ordered CdTe0.5S0.5 (P3m1) / r2SCAN+rVV10 (remark: without LO-TO splitting) / maximum zone-center phonon frequency (no LO-TO splitting) 261 cm-1
LaYS2F2 (P4mm) / r2SCAN (remark: signs depend on the cell's orientation) / ionic Pockels tensor component r33^ion 0.15 pm/V / ionic Pockels tensor component r51^ion 0.37 pm/V / ionic Pockels tensor component r13^ion 0.25 pm/V